First-principles data

Compound  Symmetry  Case  Functional  Remark  Result
hexagonal NbAu2  P6/mmm  r2SCAN structure  LAK + Boltzmann transport with a constant relaxation time  the same calculation in r2SCAN missed its lab check on Hall coefficients for a constant mean free path; the lattice has imaginary phonons at 295 K in one or more functionals; a component's sign depends on the scattering that is assumed; so anisotropic that a polycrystal's value can lie far from the mean  ordinary weak-field Hall coefficient at 295 K (negative if electron-like) (field along a) 0.698 ×10⁻¹⁰ m³/C; ordinary weak-field Hall coefficient at 295 K (negative if electron-like) (field along c) 18.4 ×10⁻¹⁰ m³/C; ordinary weak-field Hall coefficient at 295 K (negative if electron-like) (averaged over directions) 6.60 ×10⁻¹⁰ m³/C
L12 PdCu3  Pm-3m  r2SCAN structure  HSE06 + Boltzmann transport with a constant mean free path  the same calculation in r2SCAN missed its lab check  ordinary weak-field Hall coefficient at 295 K (negative if electron-like) -0.218 ×10⁻¹⁰ m³/C
hexagonal Hf3Nb2Ga3  P6_3/mcm  r2SCAN structure  r2SCAN + Boltzmann transport with a constant relaxation time  this method missed its lab check on Hall coefficients for a constant mean free path; a component's sign depends on the scattering that is assumed  ordinary weak-field Hall coefficient at 295 K (negative if electron-like) (field along a) -3.78 ×10⁻¹⁰ m³/C; ordinary weak-field Hall coefficient at 295 K (negative if electron-like) (field along c) 4.54 ×10⁻¹⁰ m³/C; ordinary weak-field Hall coefficient at 295 K (negative if electron-like) (averaged over directions) -1.01 ×10⁻¹⁰ m³/C
HfP2  Pnma  r2SCAN structure, axes b < a < c  r2SCAN + Boltzmann transport with a constant relaxation time  this method missed its lab check on Hall coefficients for a constant mean free path; the mean Hall coefficient's sign depends on the scattering that is assumed; so anisotropic that a polycrystal's value can lie far from the mean  ordinary weak-field Hall coefficient at 295 K (negative if electron-like) (field along a) 36.3 ×10⁻¹⁰ m³/C; ordinary weak-field Hall coefficient at 295 K (negative if electron-like) (field along b) -27.0 ×10⁻¹⁰ m³/C; ordinary weak-field Hall coefficient at 295 K (negative if electron-like) (field along c) 8.65 ×10⁻¹⁰ m³/C; ordinary weak-field Hall coefficient at 295 K (negative if electron-like) (averaged over directions) 5.97 ×10⁻¹⁰ m³/C
skutterudite LaOs4Sb12  -  r2SCAN structure  LAK + Boltzmann transport with a constant relaxation time  the same calculation in r2SCAN missed its lab check on Hall coefficients for a constant mean free path  ordinary weak-field Hall coefficient at 295 K (negative if electron-like) 27.4 ×10⁻¹⁰ m³/C
CsCl-type CaHg  Pm-3m  r2SCAN structure  PBEsol + Boltzmann transport with a constant relaxation time  the same calculation in r2SCAN missed its lab check on Hall coefficients for a constant mean free path; the mean Hall coefficient's sign depends on the scattering that is assumed  ordinary weak-field Hall coefficient at 295 K (negative if electron-like) -0.001 ×10⁻¹⁰ m³/C
L12 Al3Lu  Pm-3m  r2SCAN structure  r2SCAN + spin-orbit coupling + Boltzmann transport with a constant mean free path  the same calculation in r2SCAN missed its lab check  ordinary weak-field Hall coefficient at 295 K (negative if electron-like) -0.680 ×10⁻¹⁰ m³/C
CaHgSn  P63mc  r2SCAN structure  PBEsol + Boltzmann transport with a constant mean free path  the same calculation in r2SCAN missed its lab check; a component's sign depends on the scattering that is assumed; so anisotropic that a polycrystal's value can lie far from the mean  ordinary weak-field Hall coefficient at 295 K (negative if electron-like) (field along a) -39.3 ×10⁻¹⁰ m³/C; ordinary weak-field Hall coefficient at 295 K (negative if electron-like) (field along c) -32.9 ×10⁻¹⁰ m³/C; ordinary weak-field Hall coefficient at 295 K (negative if electron-like) (averaged over directions) -37.2 ×10⁻¹⁰ m³/C
SrPdIn2  Cmcm  r2SCAN structure, axes a < c < b  r2SCAN + spin-orbit coupling + Boltzmann transport with a constant relaxation time  the same calculation in r2SCAN missed its lab check on Hall coefficients for a constant mean free path  ordinary weak-field Hall coefficient at 295 K (negative if electron-like) (field along a) -0.108 ×10⁻¹⁰ m³/C; ordinary weak-field Hall coefficient at 295 K (negative if electron-like) (field along b) 5.96 ×10⁻¹⁰ m³/C; ordinary weak-field Hall coefficient at 295 K (negative if electron-like) (field along c) 2.35 ×10⁻¹⁰ m³/C; ordinary weak-field Hall coefficient at 295 K (negative if electron-like) (averaged over directions) 2.73 ×10⁻¹⁰ m³/C
orthorhombic BaPtIn2  Cmcm  r2SCAN structure, axes a < c < b  HSE06 + Boltzmann transport with a constant relaxation time  the same calculation in r2SCAN missed its lab check on Hall coefficients for a constant mean free path; the mean Hall coefficient's sign depends on the scattering that is assumed  ordinary weak-field Hall coefficient at 295 K (negative if electron-like) (field along a) -2.38 ×10⁻¹⁰ m³/C; ordinary weak-field Hall coefficient at 295 K (negative if electron-like) (field along b) 4.94 ×10⁻¹⁰ m³/C; ordinary weak-field Hall coefficient at 295 K (negative if electron-like) (field along c) 1.45 ×10⁻¹⁰ m³/C; ordinary weak-field Hall coefficient at 295 K (negative if electron-like) (averaged over directions) 1.33 ×10⁻¹⁰ m³/C
YAlSi  Cmcm  r2SCAN structure, axes a < c < b  r2SCAN + Boltzmann transport with a constant mean free path  this method missed its lab check; the mean Hall coefficient's sign depends on the scattering that is assumed; so anisotropic that a polycrystal's value can lie far from the mean  ordinary weak-field Hall coefficient at 295 K (negative if electron-like) (field along a) -0.733 ×10⁻¹⁰ m³/C; ordinary weak-field Hall coefficient at 295 K (negative if electron-like) (field along b) -0.117 ×10⁻¹⁰ m³/C; ordinary weak-field Hall coefficient at 295 K (negative if electron-like) (field along c) 5.60 ×10⁻¹⁰ m³/C; ordinary weak-field Hall coefficient at 295 K (negative if electron-like) (averaged over directions) 1.58 ×10⁻¹⁰ m³/C
face-centered cubic potassium metal  -  r2SCAN structure  LAK + Boltzmann transport with a constant relaxation time  the same calculation in r2SCAN missed its lab check on Hall coefficients for a constant mean free path  ordinary weak-field Hall coefficient at 295 K (negative if electron-like) -4.80 ×10⁻¹⁰ m³/C